| compound | theory | remark | ΔE_ads from the free atom (negative = exothermic) [eV] |
|---|---|---|---|
| Ru monomer on Cu(100) with a quarter of the first-layer atoms replaced by W | RPBE | the same calculation in r2SCAN+rVV10 missed its lab check on metal adatoms; a lower site may have been missed; the adatom is metastable, as it's lower once it enters or rearranges the surface; the adatom is partly embedded, or the surface buckles under it; the added element's arrangement is assumed | -6.083 |
| lone Co adatom on two epitaxial Ag monolayers strained to the in-plane lattice of the underlying Ru(0001) | RPBE | the same calculation in r2SCAN+rVV10 missed its lab check on metal adatoms; a lower site was missed; a lower site may have been missed; the adatom is metastable, as it's lower once it enters or rearranges the surface; the adatom is partly embedded, or the surface buckles under it; the added element's arrangement is assumed | -2.869 |
| a single Cl adatom on Ir(110) | RPBE | not checked against measurements | -3.130 |
| single Ag adatom on monolayer h-BN under 3% of biaxial tension | HSE06+D3(BJ)//r2SCAN+rVV10 | the same calculation in r2SCAN+rVV10 missed its lab check on metal adatoms | -0.216 |
| one Ag atom adsorbed on the Pt(111) slab with an applied equibiaxial tensile strain of 1.5% | RPBE | the same calculation in r2SCAN+rVV10 missed its lab check on metal adatoms; the program warned about an electronic state | -2.161 |
| lone Cl ad-atom on W(211) | RPBE | not checked against measurements | -4.333 |
| lone Pb ad-atom on Nb(110) | DFT (PBEsol) | the same calculation in r2SCAN+rVV10 missed its lab check on metal adatoms | -3.956 |
| lone Ru adatom on two epitaxial Ti monolayers strained to the in-plane lattice of the underlying Ta(110) | DFT (PBEsol) | the same calculation in r2SCAN+rVV10 missed its lab check on metal adatoms; the added element's arrangement is assumed | -7.782 |
| single Ir adatom on a WS2 monolayer | DFT (PBEsol) | the same calculation in r2SCAN+rVV10 missed its lab check on metal adatoms | -3.744 |
| lone In ad-atom on Ag(100) | DFT (PBEsol) | the same calculation in r2SCAN+rVV10 missed its lab check on metal adatoms | -2.846 |
| one Ti atom adsorbed on the Au(111) slab with an applied equibiaxial tensile strain of 1.5% | r2SCAN+rVV10 | this method missed its lab check on metal adatoms | -3.751 |
| a single Ag adatom on diamond(111), with one H on each top C atom | rev-vdW-DF2 | the same calculation in r2SCAN+rVV10 missed its lab check on metal adatoms | -0.292 |